Simulation summary

Within r2SCAN+rVV10, BaHgTe2 [I-42d] is found to have a magnetic moment of 0.00 μB/atom.

Within r²SCAN, Ca3B7C13 [Pmm2] is found to have a theoretical density of 2.20 g/cm3, an E_compound − E_competing phases of 60 meV/atom, an atomisation energy per atom of 6.70 eV atom⁻¹ and an electronic DOS g(E_F) of 0.16 per eV per atom.

Within r2SCAN+U, a (011) slab of CaMnO3 (calcium manganite) [Cmcm] is found to have a γ_surf of 1.38 J m⁻².

SrBiSb [Cmmm] was studied in r2SCAN+rVV10, where its heat of formation equals -0.76 eV atom⁻¹.

ScAuO2 [R-3m] was studied in r²SCAN, where its heat of formation equals -2.43 eV atom⁻¹.

In4Te2Se [Pnnm] was studied in r2SCAN+rVV10, where its theoretical density equals 6.13 g/cm3 and its atomisation energy per atom equals 3.04 eV atom⁻¹.

Within HSE06, Ga12CdCs4Sb6P4 [Cm] is found to have a theoretical electronic band gap of 0.87 eV.

WOF4 (tungsten oxytetrafluoride) [I4] was studied in r2SCAN+rVV10, where its G-modulus equals 18 GPa and its elastic modulus equals 43 GPa.

Ba3PCl3 [Pm-3m] was studied in r2SCAN+rVV10, where its compression modulus equals 33 GPa.

The (10-10) surface of Zr3SeS5 [P31m] was studied in r2SCAN+rVV10, where its γ_surf equals 1.00 J m⁻².

RuHo6O12 [R-3] was studied in HSE06 (remark: 4f levels left out), where its theoretical E_g^dir equals 1.00 eV.

Sn2Cu2Pb2Se3S2 [C2/m] was studied in r²SCAN, where its magnetic moment equals 0.00 μB/atom.

KTlGa2Te3 [C2/m] was studied in r2SCAN+rVV10, where its highest principal lattice thermal conductivity (LTC) at room temperature from an r2SCAN phonon BTE calculation equals 0.70 W m⁻¹ K⁻¹.

Within r²SCAN, LaSr3P3 [R3c] is found to have an optical permittivity ε_opt of 8.58.

Within r²SCAN, Mg4B2O3 [P-3m1] is found to have a lowest plasma energy ħω_p over all polarisations of 0.08 eV, a plasma frequency anisotropy ω_p,mid/ω_p,max along the principal axes of 1, a solar absorptivity of a planar surface of 74 %, a visible light transmittance of a film 10 nm thick of 62 %, a plasmonic figure of merit −ε′/ε″ at 633 nm of 0.00 and a R(633 nm) of 21 %.

Within r²SCAN, the Sc2LiO3(011) surface [Immm] is found to have a γ_surf of 1.19 J m⁻².